According to r²SCAN-D4/SMD//B3LYP-D4, H3O⁺-assisted hydrolysis of B(OH)2–OB(OH)2 (a cluster mimicking B2O3) at the B–O bond in water (3 additional explicit H₂O, etchant at 1 mol L⁻¹, associative reaction path) (remark: this method missed its lab check; probably too high, as the hydronium must stay beside the bond) has a Gibbs energy of activation at 25 °C taken as the largest increase from the reactants or any preceding minimum of 58.4 kJ/mol and a base-10 logarithm of the per-bond Eyring rate in s⁻¹ at 25 °C and an etchant concentration of 1 mol L⁻¹ of 2.6.
At the PBEsol level, r-TiO2 (rutile phase) (P42/mnm phase under (001) epitaxial strain to match RuO2) (remark: not checked against measurements) shows a strain-induced energy change ΔE from the zero-stress state of 56.3 meV per formula unit, a mean in-plane stress σ_∥ (tension positive) of -11.0 GPa and an applied in-plane strain ε_∥ (biaxial, tensile > 0) of -2.77 %.
According to B2GP-PLYP-D3(BJ)//ωB97X-D3(BJ), gaseous Ir(N2) (name: (dinitrogen)iridium) (remark: not checked against measurements) has a vertical IE of 8.40 eV, an adiabatic ionisation potential (AIP) of 8.38 eV and an E(neutral) − E(anion) with both at the neutral equilibrium geometry of 1.15 eV.
According to PBEsol, a random distribution of interstitial hydrogen in scandium trialuminide (Pm-3m) (concentration of 5.8 per 100 lattice sites, initially placed at the site identified by a DFT search) (remark: the interstitials may not be on their most stable site) has a g(E_F), electronic density of states per atom at the Fermi level of 0.34 states/(eV atom).
According to rev-vdW-DF2//r²SCAN+rVV10, HF on the fully Si–OH terminated Si(111) surface (not dissociated, surface concentration 0.87E14 cm-2) (remark: not checked against measurements; an idealized termination) has an adsorption energy E_ads (negative = exothermic) of -0.76 eV.
At the r²SCAN ΔSCF level, the (As_{N} + As_{N}) complex in wurtzite gallium nitride (P63mc) (charge 0, atom: Ga with 2 N at 1.91 Å and 2 As at 2.25 to 2.26 Å, 2.3 Å from the defect) (remark: such values missed their lab check, which had only other elements) shows a Ga 2p core-level binding energy shift from the defect-free crystal of -0.32 eV, an initial-state contribution to the Ga 2p core-level shift relative to the perfect crystal of 0.17 eV and a final-state relaxation contribution to the Ga 2p BE shift from the perfect-lattice value of -0.49 eV.
At the ωB97X-D3(BJ) level, gaseous FeCl(CO)⁻ (triplet, anion of: carbonylchloroiron) shows a Hirshfeld charge on Fe of -0.12 e, a Hirshfeld charge on Cl of -0.45 e, a charge on the carbonyl ligand from Hirshfeld population analysis of -0.43 e, a Hirshfeld spin population on the Fe atom of 2.51, a Hirshfeld spin population on the Cl atom of 0.03 and a Hirshfeld spin population on the carbonyl ligand of -0.54.
At the r²SCAN+rVV10 level, an Al atom (in C4H10AlO; bonded to O and C, and to Co of the surface) of reacted AlMe2(OiPr) (split into C4H10AlO (on Co and Si) and CH3 (on Si)) on CoSi2(111) without adsorbates, its outer trilayer consisting of one Co plane between two Si planes (at a coverage of 0.91/nm²) (remark: other products may be lower) shows an aluminum–oxygen bond length of 1.86 angstrom, an aluminum–carbon bond length of 1.94 angstrom, an Al–Co bond length to the surface of 2.33 angstrom and a height h above the top non-H atom of the adsorbate-free slab of 1.7 angstrom.
According to PBEsol ΔSCF on HSE06 geometries, a Zr atom (bonded to 7 O at 1.95 to 2.68 Å; 0.6 Å into the monoclinic ZrO2 from the interface) in a stack of ZrO2 (monoclinic, (001) orientation) on SiO2 (amorphous) (remark: atoms' shifts narrowly missed their lab check; one small model of the interface) has a Zr 3d CLS vs. the average BE in the m-ZrO2 interior of 0.18 eV, an initial-state part of the Zr 3d shift (relative to the mean line inside the monoclinic ZrO2) of 0.04 eV and a final-state (screening) part of the Zr 3d shift (relative to the mean line inside the monoclinic ZrO2) of 0.14 eV.
At the r²SCAN level, wurtzite AlN co-doped with Zn (8.33% of cation sites) and Si (8.33% of cation sites) (fully relaxed Al40Zn4Si4N48 supercell, one special quasi-random structure) (remark: the same calculation in r2SCAN+rVV10 missed its lab check) shows a high-frequency relative permittivity ε_∞ perpendicular to c of 4.31 and a high-frequency relative permittivity ε_∞ along c of 4.52.
At the vdW-DF2 level, HBr adsorbed on bare Ru(0001) (coverage 0.99 per nm², reacted: split into Br (on Ru) and H (on Ru), 1 Br-H bond opened) (remark: the same calculation in r2SCAN+rVV10 missed its lab check; other products may be lower) shows a ΔE_ads, reactive, from the gas phase (exothermic < 0) of -2.04 eV.
According to r²SCAN with HSE06 band edges, interstitial Cr in Pb2ZrTiO6 (R3m) (with the pure elements as reservoirs) (remark: a lower state may be missing; not checked against measurements) has a defect formation energy E^f for a mid-gap Fermi level of -0.38 eV and an energetically most favorable charge state, Fermi level halfway between VBM and CBM of 3 e.
According to r²SCAN-D4//ωB97X-D3(BJ), the gas-phase dissociative electron attachment e⁻ + GaBr3(NHMe2) → GaBr3⁻ + HNMe2 (remark: not checked against measurements) has an E_th (thermochemical, 0 K) of -0.60 eV.
According to r²SCAN-D4//ωB97X-D3(BJ), dissociative electron attachment to gas-phase VF4 yielding VF3⁻ + F (remark: not checked against measurements; a structure keeps a stray imaginary mode) has an E_th (thermochemical, 0 K) of 3.53 eV.
According to ωB97M-V//ωB97X-D3(BJ), the gas-phase electron-impact dissociative ionization LaFCl2 + e⁻ → F⁺ + LaCl2 + 2e⁻ (remark: not checked against measurements) has an E_th (thermochemical, 0 K) of 24.31 eV.
At the r²SCAN with semicore states level, an O atom (bonded to 1 In and 3 Zn at 1.89 to 2.18 Å) in In-Ga-Zn oxide (amorphous, 4:2:3 metal atomic ratio) (quenched sample no. 3, free of defects) (remark: such values missed their lab check; a learned potential made the glass) shows a nuclear quadrupole coupling constant C_Q of ¹⁷O of 2.38 MHz.